Computed values

- Co(C4H6N8)(N3)2 (#2), (01-1) surface plane, outermost layer HN3, subsurface CHN3, from the bulk band edges: HSE valence band maximum below the vacuum level 6.05 eV
- CDy2N2O2 (#164), (10-10) surface plane, outermost layer half a plane of CN2, subsurface DyO, from the bulk band edges: HSE (remark: 4f levels left out) valence band maximum below the vacuum level 6.55 eV
- Bi2OS2 (#129), (101) surface plane, outermost layer BiS, subsurface O, from the bulk band edges: r2SCAN+rVV10 valence band maximum below the vacuum level 5.18 eV
- Mn2O6Ti (#162), (10-10) surface plane, outermost layer half a plane of MnO2, subsurface half a plane of MnO2 and TiO2, from the bulk band edges: r2SCAN+U valence band maximum below the vacuum level 7.40 eV
- Sr3CaO4 (Cmmm), (201) surface, ending in Sr3CaO4 over Sr3CaO4, from the bulk band edges: HSE valence band maximum below the vacuum level 4.63 eV
- open-framework Si (Si24), (010) surface plane, outermost layer half a plane of Si, subsurface Si, from the bulk band edges: r²SCAN valence band maximum below the vacuum level 4.62 eV [experimental value: Si (Fd-3m): ionisation energy = 5.2 eV]
- Y3ZrO6 (R-3), (21-31) surface, ending in O over 2 O, from the bulk band edges: r²SCAN valence band maximum below the vacuum level 2.72 eV
- Sr5Mn2N6 (C2/c), (11-1) surface, ending in Sr (out of SrN) over N (out of SrN) and Sr, from the bulk band edges: r²SCAN valence band maximum below the vacuum level 2.98 eV
- CaLu2O4 (#62), (100) surface plane, outermost layer Ca, subsurface O, from the bulk band edges: r²SCAN valence band maximum below the vacuum level 4.43 eV
- Cu2In2S3Se (#5), (001) surface plane, outermost layer Cu, subsurface S, from the bulk band edges: r²SCAN valence band maximum below the vacuum level 5.22 eV
- B2 ClCs, (321) surface plane, outermost layer half a plane of ClCs, subsurface ClCs, from the bulk band edges: HSE valence band maximum below the vacuum level 6.55 eV [experimental value: ClCs (Pm-3m): ionisation energy = 7.71 eV (photoelectric threshold)]
- CsO6UV (#14), (001) surface plane, outermost layer O, subsurface V, from the bulk band edges: r²SCAN valence band maximum below the vacuum level 7.06 eV
- Nb3O5 (#9), (112) surface plane, outermost layer 5 O, subsurface 6 Nb, from the bulk band edges: r²SCAN valence band maximum below the vacuum level 4.24 eV
- CuBSeS (I212121), (011) surface, ending in Cu over Se, from the bulk band edges: r²SCAN valence band maximum below the vacuum level 4.84 eV
- C28H28Br2Cd2N4O10 (#2), (101) surface plane, outermost layer O, subsurface H, from the bulk band edges: HSE valence band maximum below the vacuum level 6.70 eV
- CaP2Si (#92), (102) surface plane, outermost layer 2 Ca (out of Ca3Si), subsurface Si (out of Ca3Si) and P, from the bulk band edges: HSE valence band maximum below the vacuum level 4.77 eV
- SSeW (#187), (0001) surface plane, outermost layer S, subsurface W, from the bulk band edges: HSE valence band maximum below the vacuum level 5.36 eV
- C12H10Cl3N2Sb (#2), (1-11) surface plane, outermost layer H (out of CH2), subsurface HCl, H, H, half a plane of C4H2, C2Cl, CH (out of CH2) and C, from the bulk band edges: r2SCAN+rVV10 valence band maximum below the vacuum level 5.57 eV
- Ba2HoInSe5 (#36), (010) surface plane, outermost layer Se, subsurface InSe, from the bulk band edges: r2SCAN+rVV10 (remark: 4f levels left out) valence band maximum below the vacuum level 6.02 eV
- 2H-BaNiO3, (10-10) surface plane, outermost layer Ba, subsurface O, from the bulk band edges: r2SCAN+U valence band maximum below the vacuum level 4.36 eV
- Ca4N2S (#63), (001) surface plane, outermost layer CaS, subsurface Ca, from the bulk band edges: HSE valence band maximum below the vacuum level 3.14 eV
- Cd2GeP4Si (#82), (001) surface plane, outermost layer half a plane of P, subsurface CdGe, from the bulk band edges: HSE valence band maximum below the vacuum level 5.86 eV
- 2-MnP4 (#2), (010) surface plane, outermost layer P, subsurface P and Mn, from the bulk band edges: r²SCAN valence band maximum below the vacuum level 5.41 eV
- C9H7NaO7 (#2), (101) surface plane, outermost layer O, subsurface H, from the bulk band edges: HSE valence band maximum below the vacuum level 7.26 eV